Simulation summary

The etch step *Al + *NH2 + HCl(g) + H2O(g) → *Al-Cl + H2O(g) + NH3(g) (HCl turning NH2 into NH3, with H2O as the proton's relay) on (10-10)-oriented AlN with one Al–NH2 bond per surface Al and one N–H bond per surface N (0.93 nm² cell) was studied in r2SCAN+rVV10 (remark: the saddle covers only a later part of the step), where its Al-Cl distance at the transition state (a bond that the reaction forms) equals 2.40 Å, its O-H distance at the transition state (a bond that the reaction forms) equals 0.97 Å, its N-H distance at the transition state (a bond that the reaction forms) equals 1.01 Å, its scissile Cl–H bond length in the transition structure equals 2.55 Å, its scissile O–H bond length in the transition structure equals 4.64 Å and its scissile N–Al bond length in the transition structure equals 2.43 Å.